Calculated properties

HCl-modified Si(100) (6.8 HCl nm⁻² added to the bare p(2×2) buckled-dimer surface), recoil ejection of H from the surface, H bonded to 1 surface Si atom and 1.87 Å lower than the highest atom, initial velocity along the outward normal, 1.18 nm² supercell, T = 0 K by DFT (r2SCAN) (remark: Bader's method divides the host's own bonds unreliably) -> mean Bader charge of the Si bonded to it (before the kick) 0.64 e